First-principles data

crystal; space group; case; functional; result
MgCdSSe; #25; +1.6% biaxial strain in (010), no Poisson relaxation; DD-RSH-CAM; calculated smallest direct gap 3.049 eV
magnesium indium gallium oxide MgIn3Ga2O8; #44; -; r²SCAN; volume 12.3 Å³/atom
CoIr7 intermetallic; #225; -; PBEsol+DMFT; calculated band gap 0.00 eV
Ga2Al2PAs3; Fmm2; -; HSE06; calculated band gap 2.00 eV